Simulation summary

corundum (Al2O3), Fe incorporated on the Al sublattice, charge -2, spin 3/2, about C3 symmetry, nucleus: Al with 6 O at 1.89 to 1.93 Å, 2.77 Å from the atom with the most spin by DFT-HSE06 (remark: the isotropic part lacks core polarization) -> ²⁷Al Fermi contact coupling A_iso -0.83 MHz, axial part b of the aluminum-27 hyperfine interaction (A∥ = A_iso + 2b) 0.91 MHz